Calculated properties

threefold oxygen vacancy next to both dopants in (Ta, Sc) co-doped HfO2 at Δμ(O) = −1.6 eV was studied in HSE (remark: Fermi level 2 eV below the conduction edge), where its ΔE_form equals 4.36 eV.